Simulation summary

compound & symmetry & theory & cell volume per atom [A^3/atom] \\
\hline
tetragonal Ag2ZnGeS4 & I-42m & PBE & 22 \\